{"compound": "YAuZn11", "space_group": "C2/m", "method": "r²SCAN", "plasma frequency [eV]": 5.67, "r.m.s. Fermi speed [×10⁵ m/s]": 8.89, "electrical resistivity times electron MFP [×10⁻¹⁶ Ω m²]": 14.3, "plasma frequency along the direction where it is lowest [eV]": 5.01, "maximum plasma frequency [eV]": 6.57, "resistivity × MFP along the best axis [×10⁻¹⁶ Ω m²]": 11.4}
{"compound": "cesium sodium cadmium fluoride Cs4NaCd3F12", "space_group": "Im-3m, no. 229", "method": "r²SCAN", "plasma frequency [eV]": 1.02, "r.m.s. Fermi speed [×10⁵ m/s]": 1.44, "electrical resistivity times electron MFP [×10⁻¹⁶ Ω m²]": 71.4, "spin polarization P of the electric current [%]": -100}
{"compound": "titanium zinc antimonide Ti8ZnSb2", "space_group": "C2/m, no. 12", "method": "r²SCAN", "plasma frequency [eV]": 1.32, "r.m.s. Fermi speed [×10⁵ m/s]": 1.33, "electrical resistivity times electron MFP [×10⁻¹⁶ Ω m²]": 40.2, "plasma frequency along the direction where it is lowest [eV]": 1.26, "maximum plasma frequency [eV]": 1.35, "resistivity × MFP along the best axis [×10⁻¹⁶ Ω m²]": 37.5}
{"compound": "intermetallic Ba8PdAu4", "space_group": "R-3m, no. 166", "method": "r²SCAN", "plasma frequency [eV]": 1.81, "r.m.s. Fermi speed [×10⁵ m/s]": 2.92, "electrical resistivity times electron MFP [×10⁻¹⁶ Ω m²]": 48.3, "plasma frequency along the direction where it is lowest [eV]": 1.72, "maximum plasma frequency [eV]": 1.98, "resistivity × MFP along the best axis [×10⁻¹⁶ Ω m²]": 44.1}
{"compound": "intermetallic Pd8GaAl2", "space_group": "Immm, no. 71", "method": "r²SCAN", "plasma frequency [eV]": 4.53, "r.m.s. Fermi speed [×10⁵ m/s]": 6.14, "electrical resistivity times electron MFP [×10⁻¹⁶ Ω m²]": 15.9, "plasma frequency along the direction where it is lowest [eV]": 4.02, "maximum plasma frequency [eV]": 5.19, "resistivity × MFP along the best axis [×10⁻¹⁶ Ω m²]": 12.9}
{"compound": "Sc7CCl12", "space_group": "R3, no. 146", "method": "r²SCAN", "plasma frequency [eV]": 0.66, "r.m.s. Fermi speed [×10⁵ m/s]": 1.15, "electrical resistivity times electron MFP [×10⁻¹⁶ Ω m²]": 136, "plasma frequency along the direction where it is lowest [eV]": 0.59, "maximum plasma frequency [eV]": 0.78, "resistivity × MFP along the best axis [×10⁻¹⁶ Ω m²]": 104}
{"compound": "intermetallic MgIn2", "space_group": "C2/m, no. 12", "method": "r²SCAN", "plasma frequency [eV]": 8.24, "r.m.s. Fermi speed [×10⁵ m/s]": 12.4, "electrical resistivity times electron MFP [×10⁻¹⁶ Ω m²]": 9.35, "plasma frequency along the direction where it is lowest [eV]": 7.36, "maximum plasma frequency [eV]": 8.66, "resistivity × MFP along the best axis [×10⁻¹⁶ Ω m²]": 8.59}
{"compound": "niobium phosphide Nb4P3", "space_group": "Cmcm, no. 63", "method": "r²SCAN", "plasma frequency [eV]": 2.51, "r.m.s. Fermi speed [×10⁵ m/s]": 3.00, "electrical resistivity times electron MFP [×10⁻¹⁶ Ω m²]": 25.1, "plasma frequency along the direction where it is lowest [eV]": 2.24, "maximum plasma frequency [eV]": 2.86, "resistivity × MFP along the best axis [×10⁻¹⁶ Ω m²]": 20.8}